Calculations on a C atom (in C2F4; bonded to 2 F and C, and to Si of the surface) of reacted C2F4 (turned into C2HF4O (with OH from the slab, on Si)) on α-cristobalite SiO2(101) with 4.9 single silanols per nm² (coverage 0.61 per nm²) with r2SCAN ΔSCF on r2SCAN+rVV10 geometries (remark: not checked against measurements; other products may be lower) yield a ΔBE(C 1s) vs. C bonded to 2 F and C in C2F4(g) of -1.56 eV, a ΔBE_initial-state(C 1s) vs. C bonded to 2 F and C in C2F4(g) of -0.38 eV and a C 1s final-state shift vs. C with 2 F and one C as nearest neighbors in C2F4 vapor of -1.18 eV.